DFT results

- AuRbI4O12 (space group P1, No. 1), neutral oxygen monovacancy (V_{O}) (site 6 of 6), 36-atom supercell, referenced to the pure elements: DFT (PBEsol) (remark: doubtful: it relaxed to a cell whose proportions differ from the given one's by over 8%) E_form 1.27 eV
- AuCo2Zr3 (space group P4/mmm, No. 123), neutral zirconium monovacancy (V_{Zr}) (13-fold site), 24-atom supercell, referenced to the pure elements: N12 (remark: doubtful: it includes the strain energy of another functional's geometry) E_form 2.19 eV
- RuCoCu2Al6 (space group P3m1), neutral Cu vacancy (next to 8 Al and 3 Ru), 40-atom cell, from the pure elements: r2SCAN+SOC E_form 1.59 eV
- Pt7Ni5 (space group P2/m), neutral Ni-on-Pt antisite (next to 7 Ni and 5 Pt), 24-atom cell, Pt-rich: PET-OMat-S (machine-learned potential) E_form 0.32 eV
- CaSnBr4 (space group C2/m), neutral Ca interstitial, 36-atom cell, from the pure elements: r2SCAN meta-GGA (remark: doubtful: it includes the strain energy of another functional's geometry) E_form -1.93 eV
- TiMo5Ir2 (space group P-4m2), neutral Ir vacancy, 32-atom cell, from the pure elements: PET-OMat-S (machine-learned potential) E_form 3.55 eV
- Y3CuAl3Ge2 (space group P31m), neutral Al-on-Ge antisite, 27-atom cell, from the pure elements: PET-OMAD-S (machine-learned potential) E_form 0.93 eV
- Pt9ZrMg2 (space group P4/mmm, No. 123), neutral magnesium-on-platinum antisite defect (Mg_{Pt}) (site 1 of 4), 24-atom supercell, referenced to the pure elements: OFR2 (remark: doubtful: it includes the strain energy of another functional's geometry) E_form 0.45 eV